First-principles data

compound & symmetry & case & observed & theory & remark & mean electron mass [electron masses] \\
\hline
α-quartz SiO2 & P3221 & +1% biaxial strain in the (0001) plane & SiO2 (amorphous): electron mass = 0.5 m_e (film, tunnelling effective mass, thermally grown thin oxide, Fowler-Nordheim tunnelling) & r2SCAN & doubtful: the differences between the cells may be largely numerical noise or rounding & 0.50 \\
ordered Ge₁.₅Si₁.₅N₄ & C2, no. 5 & +2.4% [001] uniaxial strain & - & PBE & - & 0.38 \\
ordered PbZr₀.₅Ti₀.₅O₃ & Pmm2, no. 25 & (001) biaxial strain, ε = +1.6% & - & PBEsol & doubtful & 1.01 \\
GeC3O8 & C2 & - & - & PBEsol & - & 0.88 \\
ordered InGa₀.₅Al₀.₅O₃ & R3, no. 146 & +1% [0001] uniaxial strain & - & PBE & - & 0.21 \\
PbCdSe2 & R-3m & - & - & TPSS & - & 0.20 \\
ordered Ba₀.₅Ca₀.₅HfO₃ & Pm, no. 6 & uniaxial strain ∥ [010]: +2.25%, transverse dimensions constant & - & PBEsol & - & 0.56 \\
TiSiC₂ & P6₃mc, no. 186 & (112̄0) biaxial strain, ε = +1.6% & - & SCAN & - & 0.69 \\
ordered SrHf₀.₅Ti₀.₅O₃ & P4/mmm, no. 123 & at 8 GPa & - & PBEsol & - & 0.58 \\
tetragonal barium titanium oxide & - & uniaxial strain ∥ [100]: +1%, transverse dimensions constant & BaTiO3 (P4mm): electron mass = 6.5 m_e (n-type) & GLLB-SC & - & 0.83 \\
ZrTi3O8 & Cmmm & - & - & GFN1-xTB (tight binding) & - & 1.58 \\
InF3 & Pm-3m & on the lattice of ScF3 & - & PBE & - & 0.43 \\
ordered W₀.₇₅Mo₀.₂₅SSe & P3m1, no. 156 & (0001) biaxial strain, ε = -3% & - & GLLB-SC & - & 0.45 \\
GaTe & - & sheet, +4% uniaxial strain in its plane, at right angles to a shortest lattice vector, other dimensions held & - & PBEsol & - & 0.21 \\
ordered Ge₂.₅Sn₀.₅N₄ & Pm, no. 6 & (100) biaxial strain, ε = -0.5% & - & PBE & - & 0.20 \\
ordered Ge₀.₂₅Si₀.₇₅O₂ & Cmmm, no. 65 & - & - & TPSS & - & 0.41 \\
ordered Mg₀.₅Cd₀.₅Sn₀.₅Ge₀.₅O₃ & R3, no. 146 & (0001) biaxial strain, ε = +1.5% & - & r2SCAN & - & 0.25 \\
magnesium germanium diphosphide & Pna2₁, no. 33 & - & - & MS2 & doubtful & 0.44 \\
HgGaAlO4 & R3m & +3% shear strain between [11-20] and [0001] & - & PBEsol & doubtful: the cells may differ in a second way, such as a distortion that only some of them made, so their differences needn't come from the stated change & 0.30 \\
BaGa₂As₂ & P2₁/c, no. 14 & - & - & PBEsol & - & 0.34 \\
Zn2As2O7 & C2/m & +1% biaxial strain in the (010) plane & - & r2SCAN & - & 0.30 \\
lutetium orthotantalate & Cmmm, no. 65 & - & - & PBE & doubtful & 0.96 \\
CdHgZnTe₃ & Cm, no. 8 & - & - & r2SCAN & - & 0.06 \\
cubic perovskite calcium titanium oxide & - & - & - & PBE & - & 0.57 \\
MgZr₂O₅ & Cmcm, no. 63 & +1.5% (001) biaxial strain, out-of-plane dimension fixed & - & PBEsol & - & 1.63 \\
ordered Cd₁.₅Mg₀.₅SnO₄ & Pm, no. 6 & (100) biaxial strain, ε = +1% & - & PBEsol & - & 0.17 \\
In₆P₅As & C222, no. 21 & - & - & LDA & - & 0.03 \\
Al₆PAs₅ & P3m1, no. 156 & - & - & r2SCAN & - & 0.32 \\
Hf₂ZrS₆ & - & 2D form, isotropic in-plane strain of -2% & - & rev-vdW-DF2 & doubtful & 0.39 \\
InCr₃O₄Cl₄ & - & 2D form, isotropic in-plane strain of -0.75% & - & PBEsol & - & 0.97 \\
AlB₃N₄ & R3m, no. 160 & - & - & GFN1-xTB (tight binding) & - & 2.08 \\
NiWO4 & P2/c & -1.2% uniaxial strain along [001] & - & r2SCAN & - & 1.07 \\